Crystal  Symmetry  Functional  Formation energy [eV per atom]
B₄Al₃Sb₄As₃  R3m  MACE-MPA-0 (machine-learned potential)  0.14
TaNbWMo  P4mm  optB88-vdW  -0.13
La8AgAuAl2  I4/mmm  DFT-HSE06  -0.30
BaCdOSe  P63mc  rMS-RPBEl  -1.62